Computed values

[PBEsol] Al6NiRh5 in Cmmm (remark: without LO-TO splitting): highest phonon wavenumber at q = 0 (without LO–TO splitting) = 402 1/cm
[PET-OMat-S (machine-learned potential)] IrPd2CoGe8 in C2 (remark: without LO-TO splitting): highest phonon wavenumber at q = 0 (without LO–TO splitting) = 232 1/cm